DFT results

hexagonal Gd2O3 (space group P-3m1), -1% biaxial strain in the (0001) plane
functional: r²SCAN
magnetic moment: 2.80 μB per atom

FeCoPdNi (space group Pmmm), (100) in-plane biaxial strain of -3%
functional: EAM (force field)
strain energy: 11.34 meV/atom
average in-plane stress (tensile positive): -5.345 GPa

InGa2AlTe4 (space group P3m1)
functional: PET-OMat-S+D3(BJ) (machine-learned potential)
remark: without LO-TO splitting
maximum zone-center phonon frequency (no LO-TO splitting): 376 cm-1

1T-SnSe2 (space group P-3m1)
functional: PBE+D3(BJ)
E_form: -0.37 eV/atom
measured: formation enthalpy = -124.7 kJ/mol (298 K)

hafnium nitride bromide, two-dimensional (2D) nanosheet
functional: PBEsol
a-axis lattice constant: 3.544 Å
b-axis length: 4.115 Å
⟨dNN⟩: 2.324 Å
vertical distance between the top and bottom atoms: 5.845 Å
shortest center-to-vertex distance in the N coordination polyhedron: 2.125 Å
first-shell N bond distance (max.): 2.127 Å

Sr2Pd2In (space group C2/c), +4.5% biaxial strain in the (100) plane, other dimensions held
functional: SevenNet-0 (machine-learned potential)
strain energy: 31.32 meV/atom
average in-plane stress (tensile positive): 3.897 GPa

CuNiTi2F11 (space group C2/m)
functional: PBE+U
a-axis lattice constant: 8.797 Å
b-axis length: 6.464 Å
lattice parameter c: 7.534 Å
conventional unit cell angle β: 117.4 deg

BiGa2N3 (space group Cm)
functional: PBE
harmonic mean of the directional hole effective masses: 1.336 mₑ